Calculated properties

Calculations on Se₆Sn₅ (C2/m) with r2SCAN+rVV10 yield a shear modulus of 21.7 GPa, a Young's modulus E of 56.2 GPa, a Poisson's ratio of 0.29, a density of 5.96 g/cm3, a bulk modulus B of 45.4 GPa and a universal elastic anisotropy index of 1.7.